Calculated properties

| Crystal | Case | Functional | Remark | Result |
|---|---|---|---|---|
| adsorption structure of AlCl3 on dehydrated a-SiO2 bearing 1.4 free OH nm⁻² and strained, surface-exposed silicon atoms | molecular adsorbate, areal density 0.69 nm⁻² | RPA+rSE@PBEsol//r²SCAN+rVV10 | not checked against measurements; one small patch, and a learned potential made the glass; counts from the monomer, though the vapour can be largely dimers; the surface is metastable, as it has a lower form; at best metastable, as a reacted form is lower in r2SCAN+rVV10 | E_ads (negative for stable adsorption) -1.49 eV |
| bare GaN(10-10) | Hf atom (in Cl3Hf; bonded to 3 Cl, and to 2 N and Ga of the surface) of the adsorbed product of the step HfCl4 → HfCl3* + Cl*, coverage 1.01 per nm² | r²SCAN on r²SCAN+rVV10 geometries | the product may have lower forms; less sure, as electrons probably drifted into a level that the hole pulls down | final-state partial charge on Hf from Bader analysis, including the charge of the core hole 2.33 e; Bader electrons gained by the adsorbate upon core-hole creation (overestimates the charge transfer) 0.58 |
| gas-phase reaction CH3C(CH2)NC(CH3)NC(CH3)CH3 → CH3C(CH2)NCCH3 + CH3C(CH3)N | - | a collision-limit estimate on r²SCAN-D4//PBE0-D3(BJ) with Lindemann falloff | not checked against measurements | log₁₀ kub (s⁻¹), upper bound at T = 300 °C and p(N2) = 100 Pa -7.9 |
| mono-H-terminated Si(100)-(2×1) (one H bonded to each dimer atom) | etch step (*Si)2(*SiH)SiH + HF(g) → (*Si)2(*SiH)SiF + H2(g) (HF replacing H), surface area of 1.18 nm² per cell | transition-state theory on ωB97M-V//r²SCAN+rVV10 with a CCSD(T) cluster correction | r2SCAN+rVV10 missed its lab check on barriers | log10 of the rate per empty site in s⁻¹ for gas-phase reactant at 1 Torr crossing the barrier at 25 °C -20.4; log10 of the rate per empty site in s⁻¹ for gas-phase reactant at 1 Torr crossing the barrier at 250 °C -10.2; log10 of the rate per empty site in s⁻¹ for gas-phase reactant at 1 Torr crossing the barrier at 600 °C -4.7; base-10 logarithm of the forward rate constant in s⁻¹ at 25 °C, with the adsorbed state as the initial state -14.0; base-10 logarithm of the forward rate constant in s⁻¹ at 250 °C, with the adsorbed state as the initial state -2.8 |